Tl2MgSiSe4 (space group I-42m) was studied in r2SCAN+rVV10, where its density equals 6.15 g/cm3, its energy relative to the most stable decomposition products equals -1 meV per atom and its cohesive energy E$_c$ equals 3.55 eV atom⁻¹.
Within HSE06 (on a learned potential's structures, which DFT didn't relax again where its forces were small, with any size correction from that potential's own relaxations, and in HSE06's lattice), MgAl2GeN4 (space group I-42m) is found to have a HSE06-calculated migration energy E$_m$ of Cu_i along the easiest route of 1.195 eV.
The (1 1 0) face of Cs$_2$SnSe$_3$ (space group C2/m) was studied in r2SCAN+rVV10 (remark: perhaps lowered by a distortion), where its surface energy equals 0.21 J/m².
The (2 2 1) face of Pd$_7$In$_5$ (space group C2/m) was studied in DFT-r2SCAN, where its workfunction equals 4.57 eV.
AgNbO$_3$ (space group Cmcm) was studied in r2SCAN+rVV10, where its heat of formation equals -2.11 eV atom⁻¹.
Hg2ZnSe2S (space group Cmc21) was studied in r2SCAN+rVV10, where its volume equals 25.4 Å³ per atom.
Ag$_3$In(PO$_4$)$_2$ (space group C2/m) was studied in DFT-r2SCAN, where its volume equals 12.6 Å³ per atom.
The (0 2 1) face of Ca$_3$Zn$_3$Ga$_2$ (space group Cmcm) was studied in DFT-r2SCAN, where its surface energy equals 0.84 J/m².
Within G0W0 with spin-orbit coupling, 6H-Ba$_3$ZnSb$_2$O$_9$ is found to have a calculated band gap E$_g$ of 4.63 eV.
Within DFT-r2SCAN, the (100) surface of CrTaO4 (space group I41md) is found to have a r²SCAN adsorption energy E$_{ads}$ of molecularly adsorbed H$_2$ of -0.35 eV.
The (1 1 0) face of SrZr$_3$N$_4$ (space group Pm-3m) was studied in r2SCAN+rVV10, where its surface energy equals 1.14 J/m².
Tb$_2$Tl (space group Pmmn) was studied in DFT-r2SCAN (remark: 4f moments left out; the magnetic order is undecided), where its largest local moment equals 0.31 μ_B, its spontaneous magnetization equals 0.12 T, its abs((N_↑ − N_↓)/(N_↑ + N_↓)) at E$_F$ equals 49 % and its ferromagnetic stabilization energy relative to the lowest competing magnetic order equals 2 meV per magnetic atom.
Within DFT-r2SCAN, δ′-Ti$_2$N is found to have an equilibrium crystal shape (ECS) elongation of 1.01, a flatness of the equilibrium crystal shape of 1, an area fraction of the dominant facet family in the Wulff shape of 53.6 %, a mean surface energy of the equilibrium morphology of 2.18 J/m², a formation energy E$_f$ of 5 nm NPs of -1.205 eV atom⁻¹ and a degree of sphericity of the equilibrium crystal habit of 0.87.
The (001) surface of NaMg2Si3O8(OH) (space group P-1) was studied in DFT-r2SCAN, where its surface energy equals 0.90 J/m².
Within DFT-r2SCAN, AgIn$_3$P$_2$Te$_2$ (space group P-4m2) is found to have a volume of 29.6 Å³ per atom.
Ca$_2$CuAl (space group Fm-3m) was studied in r2SCAN+rVV10, where its volume equals 23.9 Å³ per atom.
Within r2SCAN+rVV10, famatinite-type In3GaAs4 (space group I-42m) is found to have a density of 5.57 g/cm3, an energy relative to the most stable decomposition products of 8 meV per atom and a cohesive energy E$_c$ of 3.27 eV atom⁻¹.
Within DFT-r2SCAN, Nb2AlB6 (space group P6/mmm) is found to have a magnetic moment per atom of 0.00 μB/atom.
Within r2SCAN+rVV10, WSi8As7S8 (space group P1) is found to have a heat of formation of -0.21 eV atom⁻¹.
Within DFT-r2SCAN, the (100) surface of Dy6TmS8 (space group Fm-3m) is found to have a r²SCAN adsorption energy E$_{ads}$ of molecularly adsorbed NH$_3$ of -0.86 eV.
Within DFT-r2SCAN, Cu$_3$TaTeSe$_2$S (space group Cm) is found to have a magnetic moment per atom of 0.00 μB/atom.
Within r2SCAN, without spin-orbit coupling, over all directions, PbCu$_2$SiS$_4$ (space group P3$_2$21) is found to have an effective mass of electrons of 0.97 m0.
ordered NaBr$_{0.5}$Cl$_{0.5}$ (space group P4/mmm) was studied in DFT-r2SCAN, where its density equals 2.76 g/cm3, its energy relative to the most stable decomposition products equals 13 meV per atom and its cohesive energy E$_c$ equals 3.14 eV atom⁻¹.
Within DFT-HSE06, Ba6Mo3TeO18 (space group R3) is found to have a volume of 15.0 Å³ per atom.